Calculated properties

AuIn2 in Fm-3m (+1% biaxial strain in the (110) plane) was studied in HSE06, where its lowest optical phonon at the zone centre (negative if imaginary) equals 108.5 cm⁻¹. NaIrS2 in R3m was studied in WC, where its calculated band gap equals 0.82 eV.